Calculated properties

In experiments on SiO2 (phase not stated), the band gap is 9.0 eV (indirect).
Task: estimate the PBE0@PBE result for SiO2 (silica) (P6_222).
Answer: calculated band gap 8.21 eV

Q: What does SevenNet-l3i5 (machine-learned potential) give for hexagonal tungsten disilicide?
A: The frequency of the lowest Γ-point optical mode (negative values denote imaginary frequencies) is 86.94 cm⁻¹.

Q: What does PBE+D3(BJ) give for SnZnO2 (P2_1/m) (remark: without LO-TO splitting)?
A: The highest-frequency Γ mode without LO–TO splitting is 570 cm⁻¹.

Q: What does PBE give for Ta2Ni3P4 (Cmce)?
A: The unit cell dimension a is 4.905 Å, the b is 14.70 Å and the lattice parameter c is 6.476 Å.